Ni substituting for Ti at the (131) twin boundary in C54 TiSi2, substituting on the most open Ti site, one solute atom per 0.73 nm², with a the shortest axis and c the longest by r²SCAN (remark: not checked against measurements) => segregation energy from a substitutional site in bulk TiSi2 (negative if bound) -0.79 eV